Simulation summary

Compound & Space group & System & Theory & Remark & Log10 of the equilibrium pairing constant (the pairs' concentration over the product of the lone atoms', all per host atom, in dilute solution at 100 °C) & Log10 of the equilibrium pairing constant (the pairs' concentration over the product of the lone atoms', all per host atom, in dilute solution at 400 °C) \\
\hline
cubic Cu (copper) & Fm$\bar{3}$m & B_i–P_Cu defect pair, periodic simulation cell of 108 sites & RPBE on rescaled r2SCAN geometries & not checked against measurements; the lone B has another site of nearly the same energy; only an order of magnitude, with no vibrational entropy & 7.3 & 4.4 \\
cubic Al (aluminum) & Fm$\bar{3}$m & Ti-S complex (substitutional Ti and off-center substitutional S on two Al sites), periodic simulation cell of 108 sites & PBEsol on rescaled r2SCAN geometries & not checked against measurements; takes r2SCAN's k-mesh correction, which is too large for this functional; may include binding to the vacancy beside S; the interaction reaches far, so further shells and periodic images may matter; only an order of magnitude, with no vibrational entropy & 3.9 & 2.6 \\
tetragonal CuAl$_{2}$ (copper dialuminide) & I4/mcm & F-O interstitial pair, θ phase, 96-atom host supercell & RPBE on rescaled r2SCAN geometries & not checked against measurements; only an order of magnitude, with no vibrational entropy & 4.5 & 2.8 \\